Calculated properties

Formula, System, Theory, Remark, Result
"Zn–Bi pair (neutral atoms, isolated)", "lowest electronic state found, positive if the Bi end is positive", scalar-relativistic r2SCAN, -, dipole moment at R = 0.35 Å -0.86 D; dipole moment at R = 0.4 Å -3.41 D; dipole moment at R = 0.45 Å -4.55 D; dipole moment at R = 0.5 Å -3.03 D; dipole moment at R = 0.6 Å 1.25 D; dipole moment at R = 0.7 Å -0.77 D
gaseous HfCp(NH2)3, -, PBE0-D3(BJ), -, total dipole moment 0.14 D; E_HOMO -6.58 eV; theoretical frontier orbital energy gap 6.26 eV; ZPVE 416.9 kJ/mol; standard entropy S° at 298 K 448 J/(mol K); harmonic vibrational frequency of the most intense IR band 598 cm-1
an isolated pair of neutral Ca and Au atoms, "lowest electronic state found, positive if the Au end is positive", scalar-relativistic r2SCAN, -, dipole moment at R = 1.3 Å -5.56 D; dipole moment at R = 1.4 Å -5.88 D; dipole moment at R = 1.5 Å -6.07 D; dipole moment at R = 1.6 Å 0.27 D; dipole moment at R = 1.8 Å -0.12 D; dipole moment at R = 2 Å -0.56 D
gaseous Sc(OiPr)3, -, PBE0-D3(BJ), -, total dipole moment 0.18 D; E_HOMO -7.13 eV; theoretical frontier orbital energy gap 5.83 eV; ZPVE 769.5 kJ/mol; standard entropy S° at 298 K 619 J/(mol K); harmonic vibrational frequency of the most intense IR band 1209 cm-1
gaseous InCpMe2, name: (cyclopentadienyl)dimethylindium, ωB97M-V without VV10//ωB97X-D3(BJ), -, total dipole moment 1.74 D
gaseous BCl2(dmp), name: dichloro(3-dimethylaminopropyl)borane, ωB97M-V without VV10//ωB97X-D3(BJ), -, total dipole moment 6.03 D
gaseous Pb(NEt2)4, -, PBE0-D3(BJ), -, total dipole moment 0.30 D; E_HOMO -5.54 eV; theoretical frontier orbital energy gap 4.19 eV; ZPVE 1453.5 kJ/mol; standard entropy S° at 298 K 802 J/(mol K); harmonic vibrational frequency of the most intense IR band 2947 cm-1
gaseous Ru(acac)2, name: bis(acetylacetonato)ruthenium, ωB97M-V without VV10//ωB97X-D3(BJ), -, total dipole moment 0.00 D
"Zn–Pt pair (neutral atoms, isolated)", "lowest electronic state found, positive if the Pt end is positive", scalar-relativistic r2SCAN, -, dipole moment at R = 1.4 Å -0.13 D; dipole moment at R = 1.5 Å -0.55 D; dipole moment at R = 1.6 Å -0.84 D; dipole moment at R = 1.8 Å -1.21 D; dipole moment at R = 2 Å -1.42 D; dipole moment at R = 2.2 Å -1.13 D
an isolated pair of neutral Li and Pt atoms, "lowest electronic state found, positive if the Pt end is positive", scalar-relativistic r2SCAN, -, dipole moment at R = 0.125 Å -0.47 D; dipole moment at R = 0.15 Å -0.48 D; dipole moment at R = 0.2 Å -0.57 D; dipole moment at R = 0.25 Å -0.70 D; dipole moment at R = 0.3 Å -0.85 D; dipole moment at R = 0.35 Å -0.93 D
gaseous RuMe2, name: dimethylruthenium, ωB97M-V without VV10//ωB97X-D3(BJ), -, total dipole moment 1.63 D
gaseous Zn(allyl), name: (allyl)zinc, ωB97M-V without VV10//ωB97X-D3(BJ), -, total dipole moment 0.54 D
gaseous cyclo[CH(CH3)CH2CH2CH2CH2], -, PBE0-D3(BJ), -, permanent electric dipole moment 0.10 D; E_HOMO -8.66 eV; theoretical HOMO-LUMO gap (E_LUMO − E_HOMO) 8.52 eV; zero-point vibrational energy 443.2 kJ/mol; standard entropy S° at 298 K 331 J/(mol K)
gaseous TaCl4(OiPr), name: tetrachloro(isopropoxo)tantalum, ωB97M-V without VV10//ωB97X-D3(BJ), -, total dipole moment 4.18 D
"Fe–Pb pair (neutral atoms, isolated)", "lowest electronic state found, positive if the Pb end is positive", scalar-relativistic r2SCAN, -, dipole moment at R = 2.4 Å -0.99 D
gaseous W(C16H20)(Me)2 (C16H20 has SMILES CC(C)(c1ccc[cH-]1)C(C)(C)c1ccc[cH-]1), "from the crystal with space group P21/c, 4 formula units per primitive cell", rev-vdW-DF2, -, total dipole moment 2.90 D; mean distance between bonded tungsten and carbon atoms 2.295 angstrom
"Ti–Ge pair (neutral atoms, isolated)", "lowest electronic state found, positive if the Ge end is positive", scalar-relativistic r2SCAN, -, dipole moment at R = 0.6 Å -2.14 D; dipole moment at R = 0.7 Å -4.45 D; dipole moment at R = 0.8 Å -4.64 D; dipole moment at R = 0.9 Å -5.55 D; dipole moment at R = 1 Å -5.17 D; dipole moment at R = 1.1 Å -4.85 D
"Se–Ir pair (neutral atoms, isolated)", "lowest electronic state found, positive if the Ir end is positive", scalar-relativistic r2SCAN, -, dipole moment at R = 1.4 Å -0.32 D; dipole moment at R = 1.5 Å -0.13 D; dipole moment at R = 1.6 Å 0.00 D; dipole moment at R = 1.8 Å 0.22 D; dipole moment at R = 2 Å 1.39 D
gaseous Mo(CH3)I3, -, ωB97X-D3(BJ), -, permanent dipole moment 1.53 D
"C–Cr pair (neutral atoms, isolated)", "lowest electronic state found, positive if the Cr end is positive", scalar-relativistic r2SCAN, -, dipole moment at R = 0.1 Å 3.59 D; dipole moment at R = 0.125 Å 3.58 D; dipole moment at R = 0.15 Å 3.46 D; dipole moment at R = 0.2 Å 3.11 D; dipole moment at R = 0.25 Å 2.68 D; dipole moment at R = 0.3 Å 2.10 D
"Zr–Ag pair (neutral atoms, isolated)", "lowest electronic state found, positive if the Ag end is positive", scalar-relativistic r2SCAN, -, dipole moment at R = 0.7 Å -4.92 D; dipole moment at R = 0.8 Å -4.48 D; dipole moment at R = 0.9 Å -4.76 D; dipole moment at R = 1 Å -5.23 D; dipole moment at R = 1.1 Å -5.59 D; dipole moment at R = 1.2 Å -5.76 D
gaseous RhCp(N2), name: (cyclopentadienyl)(dinitrogen)rhodium, ωB97M-V without VV10//ωB97X-D3(BJ), a ground state's spin is unsure, total dipole moment 0.27 D
"K–Pt pair (neutral atoms, isolated)", "lowest electronic state found, positive if the Pt end is positive", scalar-relativistic r2SCAN, -, dipole moment at R = 0.7 Å -1.66 D; dipole moment at R = 0.8 Å -0.80 D; dipole moment at R = 0.9 Å -0.59 D; dipole moment at R = 1 Å -0.90 D; dipole moment at R = 1.1 Å -1.47 D; dipole moment at R = 1.2 Å -2.16 D
gaseous C6H6, name: benzene, ωB97M-V without VV10//ωB97X-D3(BJ), -, total dipole moment 0.00 D; static electronic polarizability (α_xx + α_yy + α_zz)/3 10.2 Å^3